Calculated properties

Crystal & Space group & Case & Functional & Result \\
\hline
Ge4Si3C & #8 & - & DFT (PBEsol) & lattice parameter along the a axis 13.82 Å; b lattice parameter 3.761 Å; lattice constant c 6.455 Å; mass per unit volume 4.299 g/cc; average nearest-neighbor distance 2.181 Å; β (conventional cell) 117.1 degrees \\
Cs4BiNbBr4Cl8 & #12 & - & MACE-MPA-0 (machine-learned potential) & highest Γ-point phonon frequency of the simulation cell 334.4 cm-1; formation energy referenced to the R-3m phases of Cs4BiNbBr12 and Cs4BiNbCl12 -0.523 meV/atom \\
tetragonal hafnia & - & (100) slab, 9.0 Å thick layer & DFT (PBE) & γ_surf 1.43 J/m2 \\
RbAu3O2 & #164 & neutral rubidium-site vacancy, 36-atom supercell & DFT (PBE) & average nearest-neighbor outward relaxation at the defect site 0.043 Å; largest host-atom relaxation distance 0.092 Å \\